crystal	space group	functional	remark	energy of mixing from Y6Ga2O and Y6Lu2O in the Fm-3m structure [meV/atom]
Y6LuGaO	F-43m	WC	doubtful: it includes the strain energy of another functional's geometry	44.22